formula, symmetry, case, theory, remark, result
Ta2Ir5RuGe4, I4/mmm, -, PET-MAD-S 1.6 (machine-learned potential), -, V/N 14.7 Å³ per atom
C7H7ClN2O, P-1, -, r²SCAN+D3(BJ), -, ρ 1.607 g/cm3; mean nearest-neighbor separation 1.174 Å; unit-cell parameter a 6.998 Å; cell parameter along the b axis 7.573 Å; c lattice constant 8.173 Å; average distance from the Cl site to the atoms in its nearest-neighbour shell 2.018 Å
Na3Cu3Zn2NiO6, P31m, -, PBEsol+SOC, -, total magnetic moment per atom 0.13 μB per atom
ordered Mg0.8Hg0.2S0.8Te0.2, Cm, -, PBEsol, -, E_f -1.08 eV per atom
ordered HgSn0.5Si0.5P2, I-4, -, MS2, -, directionally averaged hole effective mass (harmonic mean) 0.208 m_0
Ga2Al4As3Sb3, P3m1, -, PET-OMAD-S+D3(BJ) (machine-learned potential), -, V/N 25.1 Å³ per atom
TaFe2Al, P4/mmm, -, HSE06, -, lowest zone-centre optic mode frequency (negative when imaginary) 179.6 cm⁻¹
Sn5STe4, R-3m, -1% biaxial strain in the (10-10) plane, GAM, -, elastic strain energy -1.186 meV per atom; average in-plane stress (σ_xx + σ_yy)/2 (tensile > 0) -0.333 GPa
Li2HgGeS2Se2, Fmm2, -, HSE06, -, theoretical lowest direct band-gap energy E_dir 2.146 eV
TlGaSSe, P3m1, -, GLLB-SC, -, theoretical energy band gap 0.77 eV
Fe7Pd9, I4/mmm, +0.5% biaxial strain parallel to (110), PBEsol, not the ground state, V/N 13.5 Å³ per atom
GaAl2As3, P3m1, "+3.6% biaxial strain in the (0001) plane, other dimensions held", PBEsol, doubtful: two programs disagree under PBEsol, elastic strain energy 30.19 meV per atom
ordered Rb2Zn0.5Cd0.5Ge0.5Sn0.5, Cm, "Cm-ordered, unlike-pair fraction 100%", B1WC, -, theoretical energy band gap 1.01 eV
AsS, P63/mmc, under 4.5 GPa, TASK, -, density of states N(E) averaged over approximately E_F ± 0.2 eV 0.393 states/eV per atom
TiTa5Al2, P-4m2, -, vdW-DF2, -, V/N 18.3 Å³ per atom
Pt2Cu7, P-31m, -, EAM (force field), -, isotropic shear modulus μ (Hill approximation) 48.97 GPa; E_Hill 131.8 GPa; elastic tensor component C11 237.4 GPa; elastic tensor component C12 116.3 GPa; elastic tensor component C13 86.58 GPa; elastic tensor component C33 235.1 GPa